[PBEsol] Pt7ScCa2P3 (#119), neutral Pt vacancy defect (Vac_{Pt}) (site 1 of 4), 26-atom cell: density of states within about 0.4 eV of the Fermi level = 0.348 states/eV per atom
[PET-MAD-S 1.6 (machine-learned potential)] PdNb2S6 (C2/m) (remark: doubtful: it includes the strain energy of another functional's geometry): formation energy = -1.0 eV/atom
[optB88-vdW] Cu3BaS3 (#148), I at the S position (I_{S}), 1 in 12 (remark: doubtful: the average over energy may be far from the value at the Fermi level itself, and can even change the other way): density of states within about 0.4 eV of the Fermi level = 0.512 states/eV per atom
[r²SCAN+D3(BJ)] tetragonal CaCl2: formation energy = -2.8 eV/atom; vs experiment: CaCl2 (hydrophilite, Pnnm): formation enthalpy -795.8 kJ/mol (298.15 K)
[PBEsol] NiRhFeMo (#119): volume = 12 Å³/atom
[r2SCAN] Rh8Nb (#139), (001)-oriented surface, 5.7 Å film: mean distance to the nearest neighbour = 2.639 Å, distance between the film's outermost nuclei = 3.686 Å, shortest distance between two atoms = 2.619 Å
[BLYP] CrRh4 (I4/m), (110) surface, 12.6 Å film (remark: doubtful: it includes the strain energy of another functional's geometry): surface energy = 1.9 J/m2
[HSE06] NbVMoSi (Ama2): volume = 14 Å³/atom
[PBEsol] Ni4Pd4Ge5Si3 (#6): density of states within about 0.4 eV of the Fermi level = 0.306 states/eV per atom
[r²SCAN+D4] AuAl (P4/nmm), (001) surface, 10.5 Å film (remark: doubtful): density of states within about 0.2 eV of the Fermi level = 0.244 states/eV per atom
[PET-OMat-S (machine-learned potential)] Mg3BN3 (#123), (110)-oriented surface, 10.9 Å film: surface energy = 0.7 J/m2
[rVV10] SnGeTe2 (Pmc21), sheet, 3 layers: cleavage energy = 0.5 J/m2